First-principles data

SiN_ads → N_ads + Si_ads step on the Si-terminated TaSi₂(101̄2) surface by harmonic transition-state theory on RPBE//rev-vdW-DF2 (remark: the surface itself rearranges) => log10 of the backward rate constant in s⁻¹ (300 °C, per site at unit coverages) 5.6
GaAs (F4̄3m, #216), under [110] uniaxial compressive stress by RPBE => true compressive stress (at 0.8% compressive strain) 0.80 GPa, true compressive stress (at 2% compressive strain) 2.09 GPa, true compressive stress (at 4% compressive strain) 4.42 GPa, true compressive stress (at 6% compressive strain) 7.01 GPa, true compressive stress (at 8% compressive strain) 9.73 GPa, true compressive stress (at 10% compressive strain) 12.8 GPa